Calculated properties

Compound	Symmetry	Functional	Calculated band gap [eV]
AuLu₂O₂Br₃	No. 11	DFT (r2SCAN)	2.07